Calculated properties

When the reaction P2(g) → P2* (adsorption of a growth species) on adsorbate-free GaP(110) (1.25 nm² surface cell) is calculated with r2SCAN+rVV10, the shortest bond from the adsorbed P to the surface's P is 2.27 Å and the shortest bond from the adsorbed P to the surface's Ga is 2.40 Å.